{"compound": "MnGaNbO6", "space_group": "P42nm", "method": "r²SCAN+U", "maximum integrated spin magnetization within an atomic sphere [μB]": 2.61, "ΔE (lowest non-altermagnetic order minus lowest altermagnetic order) [meV per magnetic atom]": -7.2}
{"compound": "tetragonal Y2VIr4Ge3", "space_group": "P-4m2, No. 115", "method": "DFT (r2SCAN)", "maximum integrated spin magnetization within an atomic sphere [μB]": 1.05}
{"compound": "VPd4Pt", "space_group": "P2/m", "method": "DFT (r2SCAN)", "maximum integrated spin magnetization within an atomic sphere [μB]": 1.62}
{"compound": "monoclinic Sr8Ru3N8", "space_group": "C2/m, No. 12", "method": "DFT (r2SCAN)", "maximum integrated spin magnetization within an atomic sphere [μB]": 0.48}
{"compound": "tetragonal KCo2S2", "space_group": "I4/mmm, No. 139", "method": "DFT (r2SCAN)", "maximum integrated spin magnetization within an atomic sphere [μB]": 2.20}
{"compound": "triclinic Mn13Fe2", "space_group": "P-1, No. 2", "method": "DFT (r2SCAN)", "maximum integrated spin magnetization within an atomic sphere [μB]": 3.71}
{"compound": "tetragonal Nb4CrSi3", "space_group": "I4/mcm, No. 140", "method": "DFT (r2SCAN)", "maximum integrated spin magnetization within an atomic sphere [μB]": 2.49}
{"compound": "triclinic V4O7F5", "space_group": "P1, No. 1", "method": "r²SCAN+U", "maximum integrated spin magnetization within an atomic sphere [μB]": 0.63}
{"compound": "orthorhombic K2MnTiS4", "space_group": "Fddd, No. 70", "method": "r²SCAN+rVV10", "maximum integrated spin magnetization within an atomic sphere [μB]": 3.93}
{"compound": "rhombohedral Tl4Y3PuTe8", "space_group": "R-3m, No. 166", "method": "r²SCAN+rVV10", "maximum integrated spin magnetization within an atomic sphere [μB]": 4.99}
{"compound": "monoclinic Li3Mn2TiS6", "space_group": "C2/m, No. 12", "method": "DFT (r2SCAN)", "maximum integrated spin magnetization within an atomic sphere [μB]": 3.91}
{"compound": "TcPO5", "space_group": "C2/c", "method": "DFT (r2SCAN)", "maximum integrated spin magnetization within an atomic sphere [μB]": 0.55, "ΔE (lowest non-altermagnetic order minus lowest altermagnetic order) [meV per magnetic atom]": -8.9}
{"compound": "Ta2Fe3Si", "space_group": "P63/mmc", "method": "DFT (r2SCAN)", "maximum integrated spin magnetization within an atomic sphere [μB]": 2.13, "ΔE (lowest non-altermagnetic order minus lowest altermagnetic order) [meV per magnetic atom]": -235}
{"compound": "triclinic Mg2WMoO6", "space_group": "P1, No. 1", "method": "r²SCAN+U", "maximum integrated spin magnetization within an atomic sphere [μB]": 1.72}
{"compound": "hexagonal Zr2Mo3Co", "space_group": "P63/mmc, No. 194", "method": "DFT (r2SCAN)", "maximum integrated spin magnetization within an atomic sphere [μB]": 1.55, "ΔE (lowest non-altermagnetic order minus lowest altermagnetic order) [meV per magnetic atom]": -81}
{"compound": "monoclinic ZnNiCr4O8", "space_group": "Cm, No. 8", "method": "r²SCAN+U", "maximum integrated spin magnetization within an atomic sphere [μB]": 2.43}